Q: What does hybrid DFT (HSE06) give for substitutional C on the O site plus added H near the a-SiO2/a-InGaZnO4 heterointerface (interface model 2) (depth in a-InGaZnO4 = 6.6 Å, relative to interface 1) (remark: one site in one model; includes a wider rearrangement of the stack; an unsure charge correction; not checked against measurements)?
A: The H binding energy with EF at the conduction band edge of a-InGaZnO4 (free-atom reference, positive = bound) is 3.06 eV.

Task: estimate the HISS result for N on C's site with added H near the interface of nitrided SiO2 on the polar faces of 4H-SiC (3.8 Å deep on the 4H-SiC side of interface 1, nitrided SiO2/Si-face 4H-SiC(0001)) (remark: one site in one model; not checked against measurements).
Answer: energy released on binding a free H atom, with the defect in charge state 0 both before and after 2.41 eV, energy released on binding a free H atom with the Fermi level in the middle of the 4H-SiC band gap 0.35 eV and energy gain on capture of a neutral H atom from vacuum (Fermi level at the 4H-SiC conduction-band minimum, positive if exothermic) 2.19 eV